Computed values

- Co8Al (space group I4/mmm), (110) surface, 10.5 Å film: HSE06 hybrid DFT vacuum work function 4.12 eV
- FePbO3 (space group R-3), two-dimensional structure, 2-layer stack: DFT-LDA (remark: doubtful) vacuum work function 3.67 eV
- RuRh5Al6 (001) surface (space group Immm), slab thickness = 6.3 Å: DFT (PBEsol) vacuum work function 4.81 eV
- Ba2AgSi (11-20) surface (space group R3m), slab thickness = 9.1 Å: r2SCAN+SOC vacuum work function 2.42 eV
- Zr5C2N3 (space group I4/mmm), (110) surface, 9.2 Å film: DFT (PBEsol) vacuum work function 2.77 eV
- TiTaSn (001) surface (space group I4/mmm), slab thickness = 21.9 Å: r2SCAN+SOC vacuum work function 4.08 eV
- V2MoPd, (110)-oriented film, ~11 Å thick: HISS vacuum work function 4.37 eV
- CrMn2C (110) surface (space group Cmcm), slab thickness = 12.6 Å: DFT (PBEsol) (remark: doubtful) vacuum work function 4.26 eV
- TiNb2Ge6 (001) surface (space group C222), slab thickness = 20.3 Å: HSE06 hybrid DFT vacuum work function 4.17 eV
- BaMgAl2Si (100) surface (space group Imm2), slab thickness = 9.0 Å: SCAN+rVV10 vacuum work function 3.11 eV
- FeCoPt2 (space group Cm), (010) surface, 6.7 Å film: HSE06 hybrid DFT vacuum work function 4.29 eV
- Fe6Co (001) surface (space group I4/mmm), slab thickness = 9.8 Å: r2SCAN meta-GGA vacuum work function 3.69 eV